Calculated properties

* CaCdF4 [Pmmn, orthorhombic], superlattice period 2 + 2: r2SCAN mean phonon thermal conductivity κ_ph at a temperature of 300 K 3.937 W m⁻¹ K⁻¹, Tr(κ_L)/3 at 300 K with zero isotopic mass variance 3.946 W m⁻¹ K⁻¹
* MgZn3O4 [P-4m2], +2% biaxial strain in the (001) plane: PET-OMat-S (machine-learned potential) mean phonon thermal conductivity κ_ph at a temperature of 300 K 26.72 W m⁻¹ K⁻¹, lattice thermal conductivity perpendicular to the c axis at 300 K 28.05 W m⁻¹ K⁻¹, c-axis component of the lattice thermal conductivity tensor at 300 K 24.06 W m⁻¹ K⁻¹, Tr(κ_L)/3 at 300 K with zero isotopic mass variance 28.36 W m⁻¹ K⁻¹
* CsPbSb [P63mc, hexagonal]: r2SCAN (remark: doubtful: two programs disagree under PBEsol) mean phonon thermal conductivity κ_ph at a temperature of 300 K 0.992 W m⁻¹ K⁻¹, lattice thermal conductivity perpendicular to the c axis at 300 K 1.022 W m⁻¹ K⁻¹, Tr(κ_L)/3 at 300 K with zero isotopic mass variance 0.993 W m⁻¹ K⁻¹
* fluorite-type SrBr2: PET-MAD-S 1.6 (machine-learned potential) mean phonon thermal conductivity κ_ph at a temperature of 300 K 1.701 W m⁻¹ K⁻¹, Tr(κ_L)/3 at 300 K with zero isotopic mass variance 1.704 W m⁻¹ K⁻¹
* chalcopyrite AgAlS2 [I-42d]: r2SCAN (remark: doubtful) mean phonon thermal conductivity κ_ph at a temperature of 300 K 1.236 W m⁻¹ K⁻¹, lattice thermal conductivity perpendicular to the c axis at 300 K 1.254 W m⁻¹ K⁻¹, c-axis component of the lattice thermal conductivity tensor at 300 K 1.201 W m⁻¹ K⁻¹, Tr(κ_L)/3 at 300 K with zero isotopic mass variance 1.241 W m⁻¹ K⁻¹
* bromellite (BeO), (10-10) in-plane biaxial strain of -2%: PET-OMAD-S+D3(BJ) (machine-learned potential) mean phonon thermal conductivity κ_ph at a temperature of 300 K 439.3 W m⁻¹ K⁻¹, lattice thermal conductivity perpendicular to the c axis at 300 K 436.0 W m⁻¹ K⁻¹, c-axis component of the lattice thermal conductivity tensor at 300 K 445.8 W m⁻¹ K⁻¹, Tr(κ_L)/3 at 300 K with zero isotopic mass variance 447.2 W m⁻¹ K⁻¹; vs experimental value: unstrained BeO (P63mc): thermal conductivity = 220 W/(m K), thermal conductivity = 240 W/(m K) (99.5% pure ceramic); unstrained BeO (bromellite, P63mc): thermal conductivity = 370 W/(m K) (in the basal plane)
* NaLi3S2 [P-4m2]: r2SCAN mean phonon thermal conductivity κ_ph at a temperature of 300 K 2.574 W m⁻¹ K⁻¹, lattice thermal conductivity perpendicular to the c axis at 300 K 2.906 W m⁻¹ K⁻¹, c-axis component of the lattice thermal conductivity tensor at 300 K 1.908 W m⁻¹ K⁻¹, Tr(κ_L)/3 at 300 K with zero isotopic mass variance 2.597 W m⁻¹ K⁻¹
* Al5As4Sb [I-4], +0.8% uniaxial strain along [001]: PET-MAD-S 1.6 (machine-learned potential) mean phonon thermal conductivity κ_ph at a temperature of 300 K 38.85 W m⁻¹ K⁻¹, lattice thermal conductivity perpendicular to the c axis at 300 K 39.34 W m⁻¹ K⁻¹, c-axis component of the lattice thermal conductivity tensor at 300 K 37.88 W m⁻¹ K⁻¹, Tr(κ_L)/3 at 300 K with zero isotopic mass variance 39.31 W m⁻¹ K⁻¹